wurtzite ZnO, nitrogen interstitial, charge +1, Cs symmetry, local vibrational mode: the 2nd highest of 2, mostly of atoms other than the defect's N, in a phonon gap / DFT (r2SCAN) (remark: its lab check passed, but had no case like this) / harmonic frequency ω 348 cm^-1 / ω_harm (¹⁶O→¹⁸O, one O at 1.26 Å from defect N) 332 cm^-1